DFT results

With PBEsol, we obtain for randomly placed Re atoms on Ni sites in NiAl (space group Pm-3m) (11.8 per 100 lattice sites, or 24% of the Ni sites) a shortest distance from Re to the nearest Re of 2.50 Å, a shortest distance from Re to the nearest Ni of 2.82 Å, a shortest distance from Re to the nearest Al of 2.48 Å, a shortest distance from Ni to the nearest Ni of 2.74 Å, a shortest distance from Ni to the nearest Al of 2.37 Å and a shortest distance from Al to the nearest Al of 2.72 Å.